Relaxed structures from a DFT study of one V atom on free-standing monolayer GaSe with one Se vacancy in the upper face

They can include metastable forms and reference structures, such as a clean host or a free molecule. Learned potentials proposed many of the starting structures, and made any amorphous part.

A slab (Ga32Se31V, net moment 5 μB), relaxed in r2SCAN+rVV10:
64
Lattice="15.0029 0 0 -7.5014 12.9929 0 0 0 19" pbc="T T F"
Se 7.431 12.685 6.626
Se -5.458 9.589 6.958
Se 5.471 9.59 7.018
Se 7.504 6.458 7.233
Se -1.82 9.728 7.225
Se 7.547 0.025 7.298
Se 11.313 0.026 7.334
Se 9.414 3.244 7.341
Se 5.618 3.255 7.3
Se -3.678 6.394 7.307
Se 3.704 6.417 7.262
Se 0.006 6.451 7.339
Se 1.862 9.741 7.274
Se 3.739 0.039 7.387
Se -1.822 3.168 7.393
Se 1.843 3.2 7.507
Ga 7.521 10.565 7.964
V 1.506 0.828 8.135
Ga 13.436 0.863 8.284
Ga 5.589 7.545 8.342
Ga 9.416 7.558 8.321
Ga -3.755 10.773 8.3
Ga 7.505 4.33 8.445
Ga -1.854 7.589 8.438
Ga 1.885 7.572 8.438
Ga 0.005 10.841 8.43
Ga 3.787 10.802 8.361
Ga 5.656 1.103 8.461
Ga 9.418 1.086 8.493
Ga 3.758 4.311 8.51
Ga 11.302 4.264 8.527
Ga -0.029 4.322 8.579
Ga 14.832 0.216 10.273
Ga 7.485 10.795 10.389
Ga 2.025 1.368 10.642
Ga -3.782 10.866 10.729
Ga 5.622 7.643 10.776
Ga 9.356 7.683 10.751
Ga 3.806 10.894 10.798
Ga 5.654 1.149 10.886
Ga 9.365 1.158 10.922
Ga 3.785 4.42 10.936
Ga 7.49 4.386 10.876
Ga -1.877 7.667 10.868
Ga 1.897 7.652 10.868
Ga -0.003 10.883 10.859
Ga -0.026 4.436 11.018
Ga 11.221 4.418 10.959
Ga 13.214 1.323 11.555
Se 9.274 9.887 11.819
Se 3.677 0.062 11.885
Se 7.504 6.588 11.946
Se 5.727 9.845 11.85
Se -3.804 6.636 11.996
Se 3.783 6.601 12.042
Se -1.921 9.844 11.994
Se 1.917 9.835 11.986
Se 7.499 0.039 12.06
Se 11.226 0.037 12.1
Se 1.89 3.32 12.098
Se 5.642 3.3 12.082
Se 9.347 3.316 12.087
Se 0.012 6.641 12.078
Se -1.929 3.568 12.374

A slab (Ga32Se31V, net moment 1 μB), relaxed in r2SCAN+rVV10:
64
Lattice="15.0029 0 0 -7.5014 12.9929 0 0 0 19" pbc="T T F"
Se 7.465 12.97 6.884
Se -1.892 3.34 7.203
Se -5.556 9.684 7.199
Se 7.494 0.008 7.32
Se 11.214 0.01 7.285
Se 5.621 3.247 7.313
Se 1.873 3.275 7.284
Se 9.368 3.252 7.315
Se -3.752 6.496 7.33
Se 0.01 6.507 7.313
Se 3.752 6.487 7.322
Se 7.499 6.489 7.318
Se 5.609 9.704 7.272
Se -1.866 9.753 7.314
Se 1.898 9.761 7.32
Se -3.734 12.984 7.292
Ga 13.151 1.156 8.243
Ga 7.568 10.801 8.237
Ga 1.79 1.043 8.279
Ga 5.615 1.086 8.477
Ga 9.366 1.091 8.478
Ga -0.013 4.33 8.462
Ga 3.746 4.32 8.476
Ga 7.493 4.327 8.476
Ga 11.25 4.327 8.467
Ga -1.864 7.588 8.468
Ga 1.883 7.59 8.472
Ga 5.626 7.569 8.477
Ga 9.372 7.581 8.467
Ga -3.764 10.819 8.464
Ga 0.01 10.832 8.472
Ga 3.78 10.844 8.475
V 7.422 12.941 9.587
Ga 5.594 1.087 10.907
Ga 9.386 1.093 10.909
Ga -0.013 4.311 10.904
Ga 3.736 4.301 10.906
Ga 7.492 4.326 10.906
Ga 11.256 4.306 10.902
Ga -1.865 7.587 10.895
Ga 1.881 7.589 10.9
Ga 5.638 7.585 10.909
Ga 9.357 7.596 10.902
Ga -3.78 10.829 10.905
Ga 0.009 10.831 10.9
Ga 3.795 10.852 10.913
Ga 1.598 0.931 11.032
Ga 13.35 1.034 11.082
Ga 7.563 11.036 11.089
Se 3.691 0.007 12.036
Se 1.849 3.2 12.041
Se 0.006 6.495 12.046
Se 3.75 6.487 12.047
Se 11.249 6.495 12.026
Se -1.877 9.755 12.045
Se 1.9 9.761 12.048
Se 7.493 0.006 12.051
Se 11.286 0.028 12.056
Se 5.617 3.245 12.072
Se -1.875 3.261 12.111
Se 9.372 3.253 12.066
Se 7.502 6.491 12.064
Se -5.616 9.738 12.116
Se 5.661 9.758 12.067

A slab (Ga32Se31V, net moment 1 μB), relaxed in r2SCAN+rVV10:
64
Lattice="15.0029 0 0 -7.5014 12.9929 0 0 0 19" pbc="T T F"
Se -5.579 9.675 6.947
Se -3.668 12.986 6.947
Se 1.832 3.355 6.995
Se 5.512 9.728 6.995
Se 7.536 0.023 7.126
Se 5.604 3.269 7.121
Se -0.045 6.5 7.14
Se 3.706 6.522 7.078
Se 7.472 6.504 7.121
Se 11.249 6.454 7.126
Se -1.894 9.755 7.128
Se 1.849 9.781 7.14
Se 9.381 3.245 7.178
Se 11.314 0.042 7.288
Se 13.122 3.173 7.288
Se -7.426 12.949 7.578
Ga 5.625 1.078 8.24
Ga 2.16 1.252 8.196
Ga 3.701 4.367 8.235
Ga 5.569 7.603 8.235
Ga 9.379 7.581 8.24
Ga 7.497 10.496 8.196
Ga -3.809 10.86 8.193
Ga -0.003 4.34 8.323
Ga 7.484 4.341 8.284
Ga -1.914 7.589 8.29
Ga 1.841 7.599 8.265
Ga 3.74 10.824 8.323
Ga -0.028 10.855 8.29
Ga 9.37 1.089 8.356
Ga 11.243 4.333 8.356
Ga 13.048 1.128 8.686
Ga 14.909 0.054 10.23
Ga 1.958 1.337 10.612
Ga 7.322 10.628 10.612
Ga -3.879 10.901 10.639
Ga 5.537 1.092 10.68
Ga 7.475 4.346 10.709
Ga 3.704 4.383 10.676
Ga -1.949 7.622 10.717
Ga 1.819 7.611 10.693
Ga 5.557 7.592 10.676
Ga 9.324 7.65 10.68
Ga -0.074 10.868 10.717
Ga 9.307 1.092 10.787
Ga -0.011 4.394 10.764
Ga 11.209 4.386 10.787
Ga 3.69 10.805 10.764
V 12.989 1.161 11.319
Se 3.637 0.05 11.845
Se 5.57 3.271 11.82
Se 3.696 6.528 11.848
Se 7.453 6.533 11.82
Se -1.997 9.814 11.814
Se 9.276 9.817 11.845
Se 7.383 0.03 11.89
Se 1.875 3.35 11.939
Se 9.329 3.275 11.919
Se -0.047 6.579 11.878
Se 11.166 6.582 11.89
Se 1.78 9.744 11.878
Se 5.537 9.694 11.939
Se -1.898 3.49 12.053
Se 3.53 12.89 12.053

A slab (Ga32Se31V, net moment 1 μB), relaxed in r2SCAN+rVV10:
64
Lattice="15.0029 0 0 -7.5014 12.9929 0 0 0 19" pbc="T T F"
V 1.94 1.105 6.458
Se -5.567 9.648 7.44
Se 5.549 9.683 7.465
Se -7.417 12.916 7.536
Se 3.823 0.002 7.616
Se 5.651 3.255 7.629
Se -0.021 6.49 7.644
Se 3.71 6.455 7.62
Se 7.51 6.46 7.594
Se 11.276 6.451 7.631
Se -1.877 9.766 7.615
Se 1.866 9.764 7.618
Se 7.555 0.031 7.683
Se 11.366 0.01 7.738
Se 9.428 3.233 7.659
Se 1.846 3.274 7.661
Se 13.14 3.203 7.786
Ga 5.616 7.568 8.715
Ga 9.393 7.555 8.741
Ga 7.513 10.563 8.678
Ga -3.814 10.738 8.749
Ga 5.71 1.139 8.843
Ga 3.807 4.328 8.821
Ga 7.556 4.324 8.797
Ga -1.895 7.597 8.796
Ga 1.853 7.602 8.786
Ga 0.004 10.833 8.805
Ga 3.78 10.788 8.807
Ga 9.464 1.087 8.862
Ga 11.246 4.34 8.9
Ga -0.079 4.394 8.935
Ga 13.248 1.052 8.995
Ga 1.847 1.063 9.183
Ga 5.606 7.555 11.147
Ga 7.212 10.945 11.089
Ga 13.918 0.307 11.245
Ga 7.547 4.306 11.23
Ga 1.835 7.635 11.217
Ga -1.936 7.662 11.229
Ga 9.327 7.671 11.179
Ga -3.894 10.922 11.188
Ga -0.038 10.869 11.23
Ga 5.553 1.098 11.282
Ga 9.543 1.087 11.293
Ga 3.706 4.316 11.258
Ga 11.32 4.349 11.333
Ga 3.754 10.819 11.252
Ga -0.069 4.408 11.387
Ga 1.324 1.183 11.65
Se 3.567 0.071 12.345
Se 3.726 6.511 12.315
Se 7.49 6.501 12.314
Se -1.989 9.856 12.331
Se 9.184 9.896 12.254
Se 4.003 12.977 12.334
Se 7.519 0.04 12.363
Se -1.859 3.255 12.417
Se 5.622 3.274 12.381
Se 9.405 3.253 12.434
Se -3.814 6.606 12.376
Se -0.048 6.638 12.405
Se 5.578 9.636 12.372
Se 1.833 9.787 12.383
Se 1.854 3.415 12.542

A slab (Ga32Se31V, net moment 1 μB), relaxed in r2SCAN+rVV10:
64
Lattice="15.0029 0 0 -7.5014 12.9929 0 0 0 19" pbc="T T F"
Se 1.993 3.403 6.852
Se 9.445 3.219 7.118
Se 5.68 3.269 7.144
Se -3.735 6.523 7.079
Se 3.773 6.519 7.129
Se 7.544 6.483 7.117
Se 1.834 9.743 7.113
Se 5.605 9.733 7.082
Se 9.375 9.744 7.053
Se -1.913 9.811 7.128
Se 3.621 12.864 7.054
Se 7.492 12.979 7.117
Se 7.476 0.025 7.173
Se -0.005 6.538 7.172
Se 3.666 0.097 7.258
Se -1.781 3.222 7.302
Ga 1.783 1.342 8.207
Ga 0.208 4.362 8.232
Ga 12.924 0.748 8.275
Ga 5.619 1.127 8.33
Ga 9.375 1.076 8.329
Ga 3.775 4.344 8.258
Ga 7.58 4.324 8.285
Ga 11.28 4.379 8.271
Ga -1.914 7.634 8.279
Ga 1.898 7.608 8.287
Ga 5.666 7.583 8.258
Ga 9.401 7.609 8.264
Ga 3.727 10.72 8.322
Ga 7.505 10.745 8.316
Ga -3.827 10.845 8.287
Ga -0.023 10.838 8.307
V -0.473 2.034 9.495
Ga 5.611 1.126 10.748
Ga 3.776 4.316 10.719
Ga 7.614 4.295 10.717
Ga 11.331 4.377 10.679
Ga 5.651 7.517 10.68
Ga 1.904 7.635 10.708
Ga 9.372 7.631 10.711
Ga -1.931 7.666 10.705
Ga -3.884 10.881 10.706
Ga -0.029 10.859 10.736
Ga 9.556 1.046 10.767
Ga 0.211 4.413 10.792
Ga 3.753 10.773 10.778
Ga 7.306 10.825 10.78
Ga 13.906 0.103 10.858
Ga 1.528 1.359 10.888
Se -1.71 3.129 11.497
Se 3.519 0.12 11.734
Se 3.762 6.487 11.828
Se 7.542 6.466 11.85
Se -0.013 6.585 11.818
Se 7.531 0.032 11.872
Se 9.511 3.231 11.883
Se 5.69 3.284 11.876
Se -3.743 6.531 11.882
Se 5.558 9.574 11.929
Se -1.961 9.837 11.867
Se 1.83 9.759 11.908
Se 9.273 9.806 11.889
Se 3.965 12.923 11.877
Se 2.003 3.433 12.148

A slab (Ga32Se31V, net moment 3 μB), relaxed in r2SCAN+rVV10:
64
Lattice="15.0029 0 0 -7.5014 12.9929 0 0 0 19" pbc="T T F"
Se 7.557 12.797 6.891
Se -5.552 9.646 7.008
Se 5.569 9.646 7.045
Se 1.893 3.338 7.051
Se 7.529 0.031 7.244
Se 5.657 3.244 7.194
Se 9.459 3.22 7.205
Se 7.539 6.44 7.164
Se -3.7 6.465 7.176
Se 3.73 6.462 7.181
Se -0.012 6.562 7.233
Se -1.879 9.795 7.178
Se 1.857 9.756 7.157
Se 3.758 12.915 7.186
Se 3.675 0.075 7.28
Se -1.771 3.175 7.554
Ga 1.666 1.157 8.247
Ga 7.531 10.639 8.172
Ga 13.251 0.653 8.302
Ga 3.755 4.297 8.333
Ga 7.558 4.292 8.349
Ga 5.641 7.534 8.281
Ga 1.905 7.627 8.345
Ga 9.409 7.567 8.298
Ga 3.773 10.729 8.339
Ga -3.817 10.824 8.286
Ga 5.62 1.099 8.373
Ga 9.444 1.076 8.402
Ga 11.246 4.364 8.439
Ga 0.195 4.473 8.407
Ga -1.912 7.642 8.367
Ga 0.003 10.84 8.359
V -0.576 2.317 9.795
Ga 7.297 10.787 10.61
Ga 5.627 7.5 10.706
Ga 9.342 7.656 10.74
Ga -3.891 10.881 10.707
Ga 13.971 0.071 10.848
Ga 5.601 1.125 10.794
Ga 9.581 1.082 10.833
Ga 3.744 4.311 10.778
Ga 7.573 4.283 10.784
Ga 11.27 4.446 10.848
Ga -1.946 7.714 10.798
Ga 1.913 7.688 10.773
Ga 3.793 10.799 10.787
Ga -0.012 10.884 10.786
Ga 1.492 1.226 10.872
Ga 0.111 4.591 10.995
Se 3.504 0.096 11.779
Se -1.806 3.33 11.798
Se 7.545 0.051 11.922
Se 5.646 3.273 11.945
Se 3.739 6.488 11.888
Se 7.52 6.47 11.883
Se 5.6 9.59 11.906
Se -1.969 9.894 11.916
Se 9.226 9.851 11.857
Se 4.059 12.961 11.87
Se 9.453 3.243 11.993
Se -3.792 6.63 11.978
Se -0.003 6.744 11.988
Se 1.873 9.821 11.954
Se 1.924 3.364 12.109

A slab (Ga32Se31V, net moment 1 μB), relaxed in r2SCAN+rVV10:
64
Lattice="15.0029 0 0 -7.5014 12.9929 0 0 0 19" pbc="T T F"
Se 6.995 12.467 6.522
V 0.123 1.677 7.086
Se 1.933 3.446 7.388
Se 3.616 12.933 7.439
Se 9.392 3.237 7.545
Se -1.838 3.282 7.498
Se -0.04 6.547 7.527
Se 7.501 6.485 7.542
Se 5.499 9.601 7.504
Se 1.788 9.705 7.505
Se -5.622 9.765 7.516
Se -1.93 9.78 7.548
Se 7.452 0.004 7.593
Se 3.707 0.071 7.613
Se 5.652 3.241 7.642
Se 3.734 6.439 7.597
Se 11.236 6.495 7.562
Ga 7.384 10.929 8.41
Ga 13.126 0.808 8.537
Ga 3.666 10.774 8.637
Ga 9.364 1.061 8.703
Ga 11.224 4.342 8.726
Ga 0.066 4.398 8.67
Ga 7.549 4.352 8.742
Ga 5.612 7.525 8.722
Ga -1.903 7.616 8.704
Ga 1.852 7.572 8.704
Ga 9.349 7.619 8.694
Ga -0.039 10.814 8.715
Ga -3.785 10.882 8.713
Ga 1.756 1.054 8.809
Ga 5.597 1.067 8.785
Ga 3.785 4.31 8.795
Ga 7.345 11.296 10.896
Ga 13.478 0.624 11.012
Ga 9.459 1.073 11.124
Ga 2.371 1.337 11.135
Ga 11.349 4.248 11.149
Ga 0.073 4.28 11.103
Ga -1.884 7.584 11.131
Ga 1.855 7.567 11.139
Ga 5.674 7.615 11.132
Ga 9.345 7.68 11.125
Ga 3.685 10.798 11.069
Ga -3.768 10.884 11.144
Ga 5.698 1.092 11.22
Ga 3.803 4.379 11.236
Ga 7.589 4.375 11.176
Ga -0.024 10.809 11.151
Se 13.278 2.967 12.075
Se 5.674 9.856 12.119
Se 9.199 9.983 12.117
Se 3.849 12.952 12.2
Se 9.455 3.23 12.313
Se 5.707 3.287 12.341
Se -0.023 6.446 12.273
Se 7.537 6.548 12.334
Se 11.249 6.488 12.251
Se 3.776 6.565 12.321
Se -1.919 9.742 12.309
Se 1.847 9.721 12.302
Se 0.08 12.981 12.316
Se 1.919 3.312 12.448
Se -3.658 12.982 12.478

A slab (Ga32Se31V, net moment 1 μB), relaxed in r2SCAN+rVV10:
64
Lattice="15.0029 0 0 -7.5014 12.9929 0 0 0 19" pbc="T T F"
Se -1.919 3.341 6.812
Se 11.128 0.021 6.914
Se 3.765 6.61 6.904
Se 5.591 9.773 6.948
Se 5.647 3.24 7.031
Se 1.871 3.383 6.991
Se -3.741 6.565 7.027
Se -0.032 6.664 6.953
Se -5.522 9.799 7.021
Se 7.393 0.061 7.112
Se 9.37 3.289 7.057
Se 7.514 6.559 7.084
Se 1.862 9.841 7.085
Se -1.942 9.893 7.152
Se 3.487 0.198 7.554
Se 7.414 12.98 7.833
Ga -0.07 4.449 7.988
Ga 11.291 4.382 8.14
Ga 3.786 4.461 8.055
Ga 1.894 7.632 8.135
Ga 9.332 1.105 8.192
Ga 12.779 1.309 8.186
Ga 7.49 4.367 8.198
Ga 5.586 7.639 8.17
Ga 9.419 7.647 8.213
Ga -1.887 7.674 8.197
Ga 3.788 10.911 8.184
Ga 5.562 1.15 8.344
Ga 7.508 10.405 8.32
Ga -0.017 10.9 8.264
Ga -3.814 10.92 8.405
V 1.653 1.573 8.723
Ga -0.114 4.369 10.426
Ga 7.459 12.937 10.405
Ga 3.907 4.435 10.474
Ga 9.439 1.092 10.632
Ga 13.003 1.315 10.608
Ga 7.525 4.353 10.626
Ga 11.294 4.376 10.587
Ga -1.822 7.564 10.628
Ga 1.93 7.587 10.568
Ga 5.605 7.607 10.62
Ga 3.844 10.896 10.633
Ga 9.418 7.613 10.653
Ga 7.564 10.568 10.734
Ga 0.047 10.858 10.687
Ga 5.743 1.126 10.773
Ga -3.685 10.713 10.845
Ga 2.25 0.608 10.945
Se 1.947 3.094 11.106
Se 9.424 3.283 11.75
Se 0.084 6.447 11.713
Se 1.953 9.754 11.741
Se 11.292 0.048 11.841
Se 5.635 3.33 11.838
Se -1.844 3.388 11.845
Se -3.711 6.508 11.782
Se 3.743 6.482 11.788
Se 7.509 6.525 11.751
Se 7.613 0.022 11.882
Se -1.748 9.664 11.887
Se 5.599 9.701 11.879
Se -5.57 9.653 12.011
Se -3.447 12.845 12.188

A slab (Ga32Se31V, net moment 1 μB), relaxed in r2SCAN+rVV10:
64
Lattice="15.0029 0 0 -7.5014 12.9929 0 0 0 19" pbc="T T F"
Se 14.691 0.128 6.628
Se -1.934 3.506 6.96
Se 3.53 12.97 7.019
Se 9.338 3.304 7.237
Se 0.005 6.589 7.228
Se 7.4 0.033 7.266
Se 5.62 3.273 7.303
Se -3.811 6.645 7.31
Se 3.787 6.558 7.301
Se 7.508 6.565 7.344
Se -1.919 9.807 7.341
Se 1.858 9.77 7.277
Se 5.671 9.819 7.34
Se 1.895 3.254 7.388
Se -5.676 9.865 7.399
Se 3.681 0.032 7.515
Ga 12.899 1.267 7.965
V 1.456 0.926 8.137
Ga 9.321 1.102 8.345
Ga -0.057 4.389 8.302
Ga 11.247 4.41 8.324
Ga 7.459 11.239 8.286
Ga 7.495 4.369 8.448
Ga -1.864 7.628 8.441
Ga 1.882 7.612 8.433
Ga -0.009 10.874 8.442
Ga 3.738 10.908 8.365
Ga 5.604 1.134 8.514
Ga 3.775 4.381 8.462
Ga 5.641 7.647 8.498
Ga 9.337 7.687 8.531
Ga -3.779 10.843 8.583
Ga 7.598 12.776 10.272
Ga 13.08 1.118 10.39
Ga 2.194 1.101 10.645
Ga 0.01 4.318 10.729
Ga 9.424 1.081 10.779
Ga 11.325 4.296 10.754
Ga 3.829 10.876 10.801
Ga 5.713 1.101 10.94
Ga 7.536 4.328 10.879
Ga 3.816 4.356 10.887
Ga -1.807 7.568 10.871
Ga 1.916 7.582 10.862
Ga 5.678 7.565 10.926
Ga 0.066 10.844 10.871
Ga 9.429 7.542 10.963
Ga -3.678 10.787 11.021
Ga 7.742 10.821 11.555
Se 13.193 3.122 11.822
Se 11.383 0.071 11.856
Se 1.885 3.186 11.884
Se 9.451 3.239 11.949
Se 7.602 0.01 12.045
Se -3.663 6.415 12
Se 0.056 6.44 11.995
Se 1.967 9.769 11.989
Se 3.814 0.01 12.103
Se 5.672 3.271 12.085
Se 3.776 6.508 12.064
Se 7.538 6.47 12.091
Se -1.751 9.716 12.082
Se 5.639 9.738 12.101
Se -5.387 9.574 12.372

A slab (Ga32Se31V, net moment 1 μB), relaxed in r2SCAN+rVV10:
64
Lattice="15.0029 0 0 -7.5014 12.9929 0 0 0 19" pbc="T T F"
Se -1.867 3.325 7.031
Se 5.523 9.642 6.962
Se -5.556 9.714 7.03
Se 3.61 12.955 6.962
Se -3.731 6.508 7.129
Se 7.441 0.013 7.163
Se 5.603 3.235 7.219
Se 1.852 3.26 7.182
Se 9.378 3.253 7.157
Se 3.731 6.439 7.163
Se 0.005 6.484 7.192
Se 7.505 6.496 7.157
Se 1.853 9.732 7.151
Se -1.884 9.756 7.192
Se -3.752 12.968 7.18
Se 7.328 12.893 7.622
V 1.877 1.083 8.236
Ga 3.765 10.836 8.221
Ga 9.348 1.061 8.278
Ga 12.748 1.234 8.26
Ga 7.507 4.335 8.319
Ga 11.277 4.351 8.278
Ga -1.87 7.583 8.323
Ga 1.886 7.573 8.321
Ga 5.592 7.566 8.277
Ga 9.406 7.592 8.278
Ga 7.442 10.423 8.26
Ga 0 10.84 8.321
Ga 5.599 1.081 8.393
Ga -0.041 4.308 8.354
Ga 3.735 4.309 8.393
Ga -3.792 10.804 8.353
Ga 0.232 0.135 10.214
Ga 2.429 1.403 10.607
Ga 9.452 1.079 10.718
Ga 13.097 1.249 10.665
Ga 7.529 4.347 10.741
Ga 11.297 4.355 10.72
Ga 1.92 7.607 10.746
Ga 5.659 7.647 10.718
Ga 9.42 7.607 10.72
Ga 7.629 10.72 10.665
Ga 0.045 10.853 10.746
Ga 3.843 10.881 10.671
Ga 5.691 1.073 10.828
Ga 0.028 4.328 10.798
Ga 3.775 4.394 10.828
Ga -1.85 7.594 10.751
Ga -3.74 10.854 10.798
Se 7.595 0.009 11.933
Se 11.342 0.025 11.879
Se 5.668 3.273 11.934
Se 9.42 3.257 11.86
Se -3.73 6.509 11.891
Se 0.038 6.527 11.902
Se 7.53 6.531 11.86
Se 3.805 6.574 11.933
Se -1.83 9.764 11.902
Se 1.959 9.793 11.85
Se 5.692 9.811 11.878
Se -1.871 3.308 11.966
Se 1.91 3.316 12.038
Se -5.573 9.72 11.965
Se -3.676 12.99 12.038
